r2SCAN, from the Fermi surface run on SrNiAl4 (Cmcm) finished: ⟨ħω_p⟩ = 4.81 eV